compound; symmetry; system; method; remark; result
orthorhombic NiSi; #62; substitutional Ag impurity at the Ni site (Ag(Ni)), 1 out of 16; r²SCAN; -; electronic density of states near the Fermi level (within about 0.4 eV) 0.279 states/eV per atom
AuAg9Bi2; Cmmm; -; PBEsol; -; electronic density of states near the Fermi level (within about 0.4 eV) 0.293 states/eV per atom
TiMoS₂Se₂; #187; substitutional In impurity at the Ti site (In(Ti)), 1 out of 4; LDA; -; electronic density of states near the Fermi level (within about 0.4 eV) 0.371 states/eV per atom
ordered Ga₀.₂₅Al₀.₇₅As; #164; -; PBE+D3; -; electronic density of states near the Fermi level (within about 0.4 eV) 0.304 states/eV per atom
Ru4RhCoAl6; P4mm; Ga substituting for Al (next to 6 Al, 2 Co, 2 Rh and 4 Ru), 8.33% Ga; PBE; doubtful; electronic density of states near the Fermi level (within about 0.4 eV) 0.537 states/eV per atom
Zr₂Si; #140; -; PBEsol; -; electronic density of states near the Fermi level (within about 0.4 eV) 0.572 states/eV per atom
NiAs-type SnCu; -; neutral Cu vacancy defect (Vac(Cu)), 32 atoms/cell; r²SCAN; -; electronic density of states near the Fermi level (within about 0.4 eV) 0.298 states/eV per atom
ordered MoSe₀.₇₅Te₁.₂₅; #6; substitutional In impurity at the Mo site (In(Mo)) (site 4 of 4), 25% In substitution; LDA; -; electronic density of states near the Fermi level (within about 0.4 eV) 0.484 states/eV per atom
Nb₂CN; #156; -; PBE; -; electronic density of states near the Fermi level (within about 0.4 eV) 0.643 states/eV per atom
fluorite-type Al₂Cu; -; neutral N interstitial defect (Nᵢ), 24 atoms/cell; PBEsol; -; electronic density of states near the Fermi level (within about 0.4 eV) 0.320 states/eV per atom
Pb₃Si₂C₃; -; freestanding sheet; PBE; -; electronic density of states near the Fermi level (within about 0.4 eV) 0.214 states/eV per atom
ordered Sn₀.₂₅Si₀.₂₅Ge₀.₅; #6; -; LDA; -; electronic density of states near the Fermi level (within about 0.4 eV) 0.086 states/eV per atom
YCoGa5; P4/mmm; neutral Co interstitial, 28-atom cell; PBEsol; -; "electronic density of states near the Fermi level (within about 0.4 eV) 0.407 states/eV per atom; spin polarization near EF -3.21 %"
Ti₂CSi; #25; neutral Ti vacancy defect (Vac(Ti)) (12-fold site), +0.8% biaxial epitaxial strain on (001) (ordered-phase indexing), 32-atom simulation cell; PBE; -; electronic density of states near the Fermi level (within about 0.4 eV) 0.643 states/eV per atom
ordered PtTe₁.₇₅S₀.₂₅; #143; substitutional Bi impurity at the Te site (Bi(Te)) (site 2 of 3), 1 out of 21; optB88-vdW; -; electronic density of states near the Fermi level (within about 0.4 eV) 0.352 states/eV per atom
Ti₂PtNiSi₂; #31; neutral Pt antisite on the Ti site (Pt(Ti)) (11-fold site), 24 atoms/cell; PBEsol; -; electronic density of states near the Fermi level (within about 0.4 eV) 0.594 states/eV per atom
ordered Zr₀.₅Hf₀.₅Si; #11; substitutional In impurity at the Si site (In(Si)) (next to 3 Hf, 2 Si and 4 Zr), 1 out of 16; LDA; -; electronic density of states near the Fermi level (within about 0.4 eV) 0.314 states/eV per atom
Zr₂TaTiSi₈; #8; -; SCAN; -; electronic density of states near the Fermi level (within about 0.4 eV) 0.329 states/eV per atom
CaZn₂Sb₂; #164; -; r²SCAN; -; electronic density of states near the Fermi level (within about 0.4 eV) 0.031 states/eV per atom
TiTaSi₄; #22; neutral Si antisite on the Ta site (Si(Ta)), 48 atoms/cell; LDA; -; electronic density of states near the Fermi level (within about 0.4 eV) 0.349 states/eV per atom
MoB₄; #71; -; PBEsol; -; electronic density of states near the Fermi level (within about 0.4 eV) 0.098 states/eV per atom
WMo2; P-3m1; Cr substituting for W, 11.1% Cr; r²SCAN; -; electronic density of states near the Fermi level (within about 0.4 eV) 0.577 states/eV per atom
Ti₆AlTlN₂; #225; -; PBE; doubtful; electronic density of states near the Fermi level (within about 0.4 eV) 1.036 states/eV per atom
Cu3Au-type PtNi₃; -; -; PW91; -; "electronic density of states near the Fermi level (within about 0.4 eV) 1.490 states/eV per atom; spin polarization near EF -59.60 %; largest single-site spin moment (m_max) 0.722 Bohr magnetons"